DFT results

[r2SCAN] Ag3Sc3ZrS8 (#166): electron occupation of the 4d subshell per silver atom = 9.9, normalized first moment of the occupied Ag 4d projected density of states about the VBM = -2.82 eV, electron occupation of the 3d subshell per scandium atom = 1.6, electron occupation of the 4d subshell per zirconium atom = 2.5, electron occupation of the 3p subshell per sulfur atom = 4.8, normalized first moment of the occupied S 3p projected density of states about the VBM = -2.68 eV
[r2SCAN] ThTcAsN (#129): electron occupation of the 4s subshell per arsenic atom = 1.6, barycentre of the filled part of the As 4s band referenced to the Fermi energy = -11.57 eV, electron occupation of the 4p subshell per arsenic atom = 3.5, barycentre of the filled part of the As 4p band referenced to the Fermi energy = -3.81 eV, electron occupation of the 2p subshell per nitrogen atom = 3.8, barycentre of the filled part of the N 2p band referenced to the Fermi energy = -2.71 eV
[r2SCAN+rVV10] TaNbSe (#129): electron occupation of the 5d subshell per tantalum atom = 4.0, barycentre of the filled part of the Ta 5d band referenced to the Fermi energy = -2.23 eV, electron occupation of the 4d subshell per niobium atom = 4.3, barycentre of the filled part of the Nb 4d band referenced to the Fermi energy = -2.93 eV, electron occupation of the 4p subshell per selenium atom = 4.3, barycentre of the filled part of the Se 4p band referenced to the Fermi energy = -4.89 eV
[r2SCAN+rVV10] Rb2CuVS4 (#70): electron occupation of the 3p subshell per sulfur atom = 4.8, normalized first moment of the occupied S 3p projected density of states about the VBM = -2.53 eV
[r2SCAN] Sr2Ir3 (#64): electron occupation of the 5d subshell per iridium atom = 8.2, barycentre of the filled part of the Ir 5d band referenced to the Fermi energy = -2.65 eV
[r2SCAN] eta carbide (Fe2C): electron occupation of the 3d subshell per iron atom = 6.6, barycentre of the filled part of the Fe 3d band referenced to the Fermi energy = -3.10 eV, electron occupation of the 2p subshell per carbon atom = 3.4, barycentre of the filled part of the C 2p band referenced to the Fermi energy = -6.03 eV
[r2SCAN] Ti2Nb10InSn3 (#47): electron occupation of the 3d subshell per titanium atom = 2.8, barycentre of the filled part of the Ti 3d band referenced to the Fermi energy = -1.21 eV, electron occupation of the 4d subshell per niobium atom = 4.3, barycentre of the filled part of the Nb 4d band referenced to the Fermi energy = -1.79 eV, electron occupation of the 5s subshell per indium atom = 1.1, barycentre of the filled part of the In 5s band referenced to the Fermi energy = -6.53 eV
[r2SCAN] Au2PdAl (#123): electron occupation of the 5d subshell per gold atom = 9.7, barycentre of the filled part of the Au 5d band referenced to the Fermi energy = -5.25 eV, electron occupation of the 4d subshell per palladium atom = 9.4, barycentre of the filled part of the Pd 4d band referenced to the Fermi energy = -3.28 eV, electron occupation of the 3p subshell per aluminum atom = 2.2, barycentre of the filled part of the Al 3p band referenced to the Fermi energy = -4.71 eV